Calculated properties

Formula; Case; Functional; Remark; Result
Rh_5/θ-TaN(0001):NH (1 ML, on the next N sites); most stable structure located, not reacted with the substrate; RPBE; "the same calculation in r2SCAN+rVV10 missed its lab check; rests on an intact structure that is metastable against reacting with the surface; an idealized termination"; "E_(N−1) + E1 − EN (adsorbed clusters and isolated adatom) 2.46 eV; E_frag (3 + 2 atoms, fragments adsorbed) 4.00 eV"
a 3-atom Ru cluster on monolayer MoS2; lowest form found, unreacted with the surface; rev-vdW-DF2; "the same calculation in r2SCAN+rVV10 missed its lab check; rests on an intact structure that is metastable against reacting with the surface"; E_(N−1) + E1 − EN (adsorbed clusters and isolated adatom) 1.98 eV
Au_5/Si(100)-p(2×2), clean, asymmetric dimers; most stable structure located, not reacted with the substrate; r²SCAN+rVV10; "this method missed its lab check; may include a change of the surface itself; rests on an intact structure that is metastable against reacting with the surface"; E_(N−1) + E1 − EN (adsorbed clusters and isolated adatom) 0.48 eV
Mo_4 cluster on α-cristobalite SiO2(101) (2.4 OSiMe3/nm², 2.4 OH/nm²); most stable structure located, not reacted with the substrate; rev-vdW-DF2; "the same calculation in r2SCAN+rVV10 missed its lab check; an atom lies within the surface; may include a change of the surface itself; rests on an intact structure that is metastable against reacting with the surface; the program warned about an electronic state; a cluster reacted with the surface in this method; the flat form may be barely stable, or a saddle; the flat form isn't level"; E_(N−1) + E1 − EN (adsorbed clusters and isolated adatom) 4.41 eV
a 6-atom Cu cluster on bare TiN(111), ending in Ti; lowest form found, unreacted with the surface; RPBE; "the same calculation in r2SCAN+rVV10 missed its lab check; a larger cell may hold a lower, longer shape; the program warned about an electronic state; the slab's magnetism may be an artefact"; E_(N−1) + E1 − EN (adsorbed clusters and isolated adatom) 0.24 eV
Al cluster of 4 atoms on the hydroxylated α-Al2O3(0001) surface, with 15.3 bridging OH per nm²; most stable structure located, not reacted with the substrate; DFT-PBEsol; "the same calculation in r2SCAN+rVV10 missed its lab check; may include a change of the surface itself; rests on an intact structure that is metastable against reacting with the surface; a cluster changed between flat and heaped in this method; the flat form isn't level"; E_(N−1) + E1 − EN (adsorbed clusters and isolated adatom) 1.34 eV